Calculated properties

Crystal, System, Method, Remark, Result
reaction CH3OH* → CH3* + OH* on Rh(111) precovered with 2.5 Me-amd per nm², "1.57 nm² cell, Me-amd: N,N'-dimethylacetamidinate", harmonic transition-state theory on RPBE//rev-vdW-DF2, "the barrier may be too high, as the path starts above the reactants' lowest state", "log10 of the forward rate constant in s⁻¹ at 200 °C -11.6; log10 of the forward rate constant in s⁻¹ at 300 °C -7.4; log10 of the forward rate constant in s⁻¹ at 400 °C -4.4; log10 of the reverse rate coefficient in s⁻¹ per surface site at 300 °C, for unit coverages of the reacting species -2.7; log10(sr) at 300 °C, with sr the reactive sticking coefficient without blocking by the layer -22.7"
CH3CH2OH* → CH2CH2OH* + H* on Ir(111) precovered with 7.8 CO/nm², lateral cell area: 1.03 nm², harmonic transition-state theory on optB88-vdW//rev-vdW-DF2, "the same calculation in rev-vdW-DF2 missed its lab check on clean surfaces' barriers; the layer rearranges into a higher form than its reference, and a lower one may exist; the barrier may be too high, as the path starts above the reactants' lowest state", "log10 of the forward rate constant in s⁻¹ at 200 °C -1.0; log10 of the forward rate constant in s⁻¹ at 300 °C 1.3; log10 of the forward rate constant in s⁻¹ at 400 °C 2.8; log10 of the reverse rate coefficient in s⁻¹ per surface site at 300 °C, for unit coverages of the reacting species 6.2"
the reaction CH3CH(CH3)OH* → CH3C(CH3)OH* + H* on Ru(0001) precovered with 3.1 Me-amd per nm², "1.59 nm² cell, Me-amd: N,N'-dimethylacetamidinate", harmonic transition-state theory on rev-vdW-DF2, "this method missed its lab check on clean surfaces' barriers; the barrier may be too high, as the path starts above the reactants' lowest state; may be too fast, as any rise to the separated fragments isn't counted", "log10 of the forward rate constant in s⁻¹ at 200 °C -4.7; log10 of the forward rate constant in s⁻¹ at 300 °C -2.0; log10 of the forward rate constant in s⁻¹ at 400 °C -0.2; log10(sr) at 300 °C, with sr the reactive sticking coefficient without blocking by the layer -14.8"
reaction Ni(tmeda)Cl2* → Ni(CH3N(CH3)CH2CHN(CH3)CH3)Cl2* + H* on Al/Ni-terminated NiAl(110) precovered with 21.9 Ni per nm², "1.64 nm² cell, tmeda: tetramethylethylenediamine", harmonic transition-state theory on RPBE//rev-vdW-DF2, "may include the slab's own magnetism; the program warned about an electronic state; an adsorbed state may be short-lived; the barrier may be too low, as DFT didn't follow the whole path; may be too fast, as any rise to the separated fragments isn't counted; may be bound too weakly, as this method favours another spin", log10 of the forward rate constant in s⁻¹ at 200 °C -1.9; log10 of the forward rate constant in s⁻¹ at 300 °C 0.7; log10 of the forward rate constant in s⁻¹ at 400 °C 2.6
reaction Mo((CH3)3CN)2(N(CH3)2)2* → Mo((CH3)3CN)(N(CH3)2)2* + (CH3)3CN* on Mo(321) precovered with 5.4 Al per nm², lateral cell area: 1.67 nm², harmonic transition-state theory on RPBE//rev-vdW-DF2, "may be too fast, as any rise to the separated fragments isn't counted; the reactant is unbound in this method, so this means little", log10 of the forward rate constant in s⁻¹ at 200 °C 13.0; log10 of the forward rate constant in s⁻¹ at 300 °C 13.1; log10 of the forward rate constant in s⁻¹ at 400 °C 13.1
elementary step Al(N(CH3)2)2* + NiCl2* → Al(N(CH3)2)2Cl* + NiCl* over Ni2Al3(10-11) with Al termination, -, harmonic transition-state theory on optB88-vdW//rev-vdW-DF2, the same calculation in rev-vdW-DF2 missed its lab check on barriers, "log10 of the forward rate constant in s⁻¹ at 200 °C, per site at unit coverages 6.7; log10 of the forward rate constant in s⁻¹ at 300 °C, per site at unit coverages 7.7; log10 of the forward rate constant in s⁻¹ at 400 °C, per site at unit coverages 8.4; log10 of the reverse rate coefficient in s⁻¹ per surface site at 300 °C, for unit coverages of the reacting species 2.3"
Co(CO)3(NO)* → Co(CO)3* + NO* on Co/Si-terminated CoSi2(110), -, harmonic transition-state theory on rev-vdW-DF2, this method missed its lab check on barriers; a bond is so stretched that an adsorbate may be little more than its pieces; a ligand is bound by another atom than usual; the saddle has no imaginary mode on a rigid slab; it probably has a faster way to split, log10 of the forward rate constant in s⁻¹ at 200 °C 12.5; log10 of the forward rate constant in s⁻¹ at 300 °C 12.5; log10 of the forward rate constant in s⁻¹ at 400 °C 12.5